1. HfO2(-111) (monoclinic, hydroxylated, terminal OH 2.3/nm², bridging OH 2.3/nm²), reaction O-[C3H9Si]* + MoO2Cl2 → O-MoOCl2(O[C3H9Si])* at a full inhibitor layer of (dimethylamino)trimethylsilane (bound by SiMe3(NMe2) + H* → SiC3H9* + C2H7N; 3.1 per nm²), less one molecule per cell,, 1.31 nm² surface unit cell, gas-phase pressure of 10 Pa: transition-state theory on HSE06-D3(BJ)//r²SCAN+rVV10 (remark: not checked against measurements; a higher saddle may lie on the way; the reference layer relaxed to a lower form; with estimated vibrations) Arrhenius activation energy of the reaction from the adsorbed state at 400 °C 0.93 eV, log10 of the forward rate constant from the adsorbed state (s⁻¹) at 400 °C 6.3, base-10 logarithm of the reverse rate coefficient in s⁻¹ at 400 °C 6.7, log10 of the forward turnover frequency in s⁻¹ at 400 °C, neglecting the reverse reaction 4.2
2. amorphous SiO2 with 4.1 OH per nm², reaction O-H* + Ta(NtBu)(NMe2)3 → O-Ta(NtBu)(NMe2)2* + HNMe2 (Ta(NtBu)(NMe2)3 = (tert-butylimido)tris(dimethylamido)tantalum) at a full inhibitor layer of (dimethylamino)trimethylsilane (bound by SiMe3(NMe2) + H* → SiC3H9* + C2H7N; 2.8 per nm²), 1.45 nm² cell, gas at 10 Pa: transition-state theory on r²SCAN+rVV10 (remark: not checked against measurements; from a constrained structure, not a true saddle; one patch of a glass that a learned potential made; the slab has a lower form; with estimated vibrations) Arrhenius activation energy of the reaction from the adsorbed state at 250 °C 1.96 eV, log10 of the frequency factor for reaction of the adsorbed molecule in s⁻¹ at 250 °C 11.7, log10 of the forward rate constant from the adsorbed state (s⁻¹) at 250 °C -7.2, base-10 logarithm of the reverse rate coefficient in s⁻¹ at 250 °C 5.6, log10 of the reaction probability at 250 °C -21.5
3. bare tungsten(110), reaction Hf(NMe2)4 → C8H23HfN4* + H* (by C-H scission; Hf(NMe2)4 = tetrakis(dimethylamido)hafnium) at a full inhibitor layer of phenol (bound by phenol → C6H5O* + ½ H2; 2.7 per nm²), less one molecule per cell,, 1.48 nm² surface unit cell, gas-phase pressure of 10 Pa: transition-state theory on optB88-vdW//r²SCAN+rVV10 (remark: not checked against measurements; an unconfirmed saddle; its electronic state is in doubt; with estimated vibrations) Arrhenius activation energy of the reaction from the adsorbed state at 250 °C 0.52 eV, log10 of the forward rate constant from the adsorbed state (s⁻¹) at 250 °C 3.5